Calculated properties

Crystal; Case; Theory; Remark; Bader net charge Q_ads [e]; Change in surface work function after adsorption [eV]; Highest harmonic vibrational frequency of the adsorbate [1/cm]
HCOO adsorbed on Rh(211) precovered with 1.7 hfac per nm²; 1.78 nm² cell, hfac: hexafluoroacetylacetonate; rev-vdW-DF2; "the layer has a lower arrangement that the search missed; the search may have missed a lower arrangement of the layer"; -0.48; -0.10; 2966